[r2SCAN on HSE06 geometries] quartz (SiO₂) (No. 154), gold at an interstitial site (Auᵢ), charge +2, spin 1/2, about C2 symmetry, nucleus: Si with 4 O at 1.59 to 1.66 Å, 3.33 Å from the atom with the most spin, mean of 2 alike (remark: the isotropic part lacks core polarization): isotropic hyperfine interaction with the ²⁹Si nucleus = 3.63 MHz, ²⁹Si anisotropic HFCC A_aniso (A∥ = A_iso + 2A_aniso) = -0.28 MHz